DFT results

Formula	Space group	Method	Remark	Bulk modulus [GPa]
Cs₂Li₄LaAcAs₄	C2/m, no. 12	PBEsol	-	31
AgInSeTe	I2₁2₁2₁, no. 24	PBEsol	-	48
Sc₃As₂Bi	P-3m1, no. 164	MACE-MPA-0 (machine-learned potential)	-	76
CuIrSnS₄	Imma, no. 74	PBEsol	-	98
CaSnN₂	I-42d, no. 122	HSE06	doubtful: the cell is unstable against strain in DFT	90
ZrPt₂Ge₃	Pm, no. 6	PET-OMat-S (machine-learned potential)	doubtful: it relaxed to a cell whose proportions differ from the given one's by over 8%	105
FeSeS	Pmn2₁, no. 31	SOGGA	-	161
Ta₂PdRu₅Si₄	I4/mmm, no. 139	PET-MAD-S 1.6 (machine-learned potential)	-	215
InPS	P2₁/m, no. 11	PET-OMat-S (machine-learned potential)	-	56
Y₅Zn	P4/mmm, no. 123	PBEsol	-	46
Lu₂ZrRh	P4/mmm, no. 123	HSE06	-	85
Hf2N2Se	Immm	PET-OMat-S (machine-learned potential)	-	122
HfW2TiO8	Cmmm	PET-OMAD-S (machine-learned potential)	-	248
Cu₂In₂SSe₃	C2, no. 5	PET-MAD-S 1.6 (machine-learned potential)	-	60
TiNb₂Mo	Fm-3m, no. 225	PET-OMAD-S (machine-learned potential)	-	159
Ag₂CuAl	P4mm, no. 99	PET-MAD-S 1.6 (machine-learned potential)	doubtful: it relaxed to a cell whose proportions differ from the given one's by over 8%	98
VMo₂N₃	R32, no. 155	PBEsol	-	374
YSc₃S₆	Cm, no. 8	PET-OMAD-S+D3(BJ) (machine-learned potential)	-	45
BaSrPd₂Ge₆	Amm2, no. 38	SevenNet-l3i5 (machine-learned potential)	-	62
TiCuZnIn	F-43m, no. 216	PBEsol	-	118
TaTi4C5	I4/m	PET-OMAD-S (machine-learned potential)	-	258
MnFeCoSn	Pmmm	r2SCAN	doubtful	115
MgCdZn3O5	R3m	MACE-MPA-0+D3(BJ) (machine-learned potential)	-	121
CaLa₂ZrO₆	R3, no. 146	PBEsol	-	112
VWRhPt	Pmmm, no. 47	HSEsol	-	322
YRu₂Cu₂C	P4/mmm, no. 123	HSE06	-	182
Na3AgCl3Br	Pm-3m	PBEsol	-	31
ScTi2InC	P4/mmm	PBEsol	-	138
VPd	P2/m, no. 10	HSE06	-	221
BaLaAuGa	F-43m, no. 216	HSE06	-	43
Sn3CdSSe3	R3m	SevenNet-l3i5 (machine-learned potential)	-	28
ZrTi₃Sb₂P₂	P3m1, no. 156	PBEsol	-	125